First-principles data

Ta₃Ir₅ [Amm2, #38], 6 GPa by OFR2 → computed VBM–CBM gap 0.0 eV